DFT results

Q: What does r2SCAN+rVV10 give for CsEuAsS₃ (#14)?
A: The spin splitting between the valence band edges is 2.04 eV and the E_CBM(opposite spin) − E_CBM is 0.08 eV.

Q: What does r2SCAN+U give for CaVF₄ (#109)?
A: The spin splitting between the valence band edges is 5.08 eV and the E_CBM(opposite spin) − E_CBM is 0.36 eV.

Task: estimate the r2SCAN+U+rVV10 result for CsKVBr₆ (#8).
Answer: spin splitting between the valence band edges 0.08 eV and E_CBM(opposite spin) − E_CBM 1.02 eV

Task: estimate the r2SCAN+U result for AgNiAlF₆ (#163).
Answer: spin splitting between the valence band edges 0.03 eV and E_CBM(opposite spin) − E_CBM 0.07 eV

Task: estimate the r2SCAN+rVV10 result for Na2Ba3PaS6 (C2/m).
Answer: spin splitting between the valence band edges 2.15 eV and E_CBM(opposite spin) − E_CBM 0.09 eV

Q: What does r2SCAN+rVV10 give for NH₄Gd(C₂O₄)₂·H₂O (#13)?
A: The spin splitting between the valence band edges is 0.02 eV and the E_CBM(opposite spin) − E_CBM is 0.02 eV.

Task: estimate the r2SCAN+U result for Pb₂VO(SeO₃)₃ (#14).
Answer: spin splitting between the valence band edges 0.76 eV and E_CBM(opposite spin) − E_CBM 0.67 eV

Task: estimate the r2SCAN+U result for RbLiCu₂(SO₄)₂(OH)·H₂O (#8).
Answer: spin splitting between the valence band edges 1.42 eV and E_CBM(opposite spin) − E_CBM 2.54 eV

Task: estimate the DFT (r2SCAN) result for EuTiSbO₆ (#149).
Answer: spin splitting between the valence band edges 0.30 eV and E_CBM(opposite spin) − E_CBM 2.62 eV

Q: What does r2SCAN+U+rVV10 give for Cs2Tl2MnCl6 (C2/m)?
A: The spin splitting between the valence band edges is 0.48 eV and the E_CBM(opposite spin) − E_CBM is 0.01 eV.

Q: What does r2SCAN+U give for BaInCrF6 (P3m1)?
A: The spin splitting between the valence band edges is 0.10 eV and the E_CBM(opposite spin) − E_CBM is 0.83 eV.

Task: estimate the r2SCAN+U result for SrMn₃(P₂O₇)₂ (#14).
Answer: spin splitting between the valence band edges 0.20 eV and E_CBM(opposite spin) − E_CBM 0.20 eV

Task: estimate the DFT (r2SCAN) result for EuSbBS₄ (#62).
Answer: spin splitting between the valence band edges 2.10 eV and E_CBM(opposite spin) − E_CBM 0.14 eV

Task: estimate the r2SCAN+rVV10 result for VP₂H₈Br₆ (#87).
Answer: spin splitting between the valence band edges 0.30 eV and E_CBM(opposite spin) − E_CBM 0.80 eV

Task: estimate the r2SCAN+rVV10 result for PbEuI₄ (#12).
Answer: spin splitting between the valence band edges 2.32 eV and E_CBM(opposite spin) − E_CBM 0.02 eV

Task: estimate the r2SCAN+U result for MgMn₄O₈ (#7).
Answer: spin splitting between the valence band edges 0.17 eV and E_CBM(opposite spin) − E_CBM 0.13 eV

Task: estimate the r2SCAN+U result for KUCl4 (C2/c).
Answer: spin splitting between the valence band edges 2.27 eV and E_CBM(opposite spin) − E_CBM 1.12 eV

Q: What does r2SCAN+rVV10 give for NaInPaCl₆ (#163)?
A: The spin splitting between the valence band edges is 1.33 eV and the E_CBM(opposite spin) − E_CBM is 0.35 eV.

Task: estimate the r2SCAN+U result for K₂HgPu₃O₁₂ (#2).
Answer: spin splitting between the valence band edges 0.06 eV and E_CBM(opposite spin) − E_CBM 0.15 eV

Task: estimate the r2SCAN+U result for K₂Ni₃F₈ (#12).
Answer: spin splitting between the valence band edges 0.00 eV and E_CBM(opposite spin) − E_CBM 0.33 eV

Q: What does r2SCAN+U give for LuVO₃ perovskite?
A: The spin splitting between the valence band edges is 2.39 eV and the E_CBM(opposite spin) − E_CBM is 0.98 eV.

Q: What does r2SCAN+U give for NaAgPuCl₅ (#15)?
A: The spin splitting between the valence band edges is 0.84 eV and the E_CBM(opposite spin) − E_CBM is 1.45 eV.

Task: estimate the r2SCAN+U result for TlPbUBr₆ (#163).
Answer: spin splitting between the valence band edges 1.73 eV and E_CBM(opposite spin) − E_CBM 0.05 eV

Task: estimate the r2SCAN+U result for K₂CuCl₂F₂ (#64).
Answer: spin splitting between the valence band edges 0.32 eV and E_CBM(opposite spin) − E_CBM 3.19 eV

Task: estimate the r2SCAN+rVV10 result for KBeVTe₃ (#11).
Answer: spin splitting between the valence band edges 0.24 eV and E_CBM(opposite spin) − E_CBM 0.98 eV

Q: What does r2SCAN+U give for NaCr₂Cl₆ (#12)?
A: The spin splitting between the valence band edges is 2.72 eV and the E_CBM(opposite spin) − E_CBM is 2.18 eV.

Q: What does DFT (r2SCAN) give for TlAgPuS3 (Cmcm)?
A: The spin splitting between the valence band edges is 0.15 eV and the E_CBM(opposite spin) − E_CBM is 1.19 eV.

Task: estimate the r2SCAN+U result for dysprosium chromate(V) (#98).
Answer: spin splitting between the valence band edges 2.10 eV and E_CBM(opposite spin) − E_CBM 0.65 eV

Task: estimate the r2SCAN+U result for Rb2KFeF6 (Fm-3m).
Answer: spin splitting between the valence band edges 1.02 eV and E_CBM(opposite spin) − E_CBM 2.33 eV

Q: What does r2SCAN+U+rVV10 give for ScCrO₂Cl₂ (#25)?
A: The spin splitting between the valence band edges is 1.16 eV and the E_CBM(opposite spin) − E_CBM is 0.98 eV.

Task: estimate the r2SCAN+U result for MgMn2Ge4O12 (C2).
Answer: spin splitting between the valence band edges 1.25 eV and E_CBM(opposite spin) − E_CBM 1.90 eV

Task: estimate the r2SCAN+U+rVV10 result for SrMn₅Cl₁₂ (#12).
Answer: spin splitting between the valence band edges 0.15 eV and E_CBM(opposite spin) − E_CBM 0.21 eV